DFT results

Calculations on 211 MAX phase Ti2AlC with PET-OMAD-S (machine-learned potential) yield a V/N of 13.6 Å3/atom.